Computed values

Task: estimate the LDA result for cadmium replacing aluminum (Cd_Al) (6-fold site) in CaY2Cu2Al7 (R-3m, No. 166) (1/28 substitution).
Answer: DOS near E_F (about ±0.4 eV) 0.420 states/eV per atom

Task: estimate the PBEsol result for gold replacing nickel (Au_Ni) (site 2 of 2) in Ni2AgCuIn8 (P422, No. 89) (1/4 substitution).
Answer: DOS near E_F (about ±0.4 eV) 0.424 states/eV per atom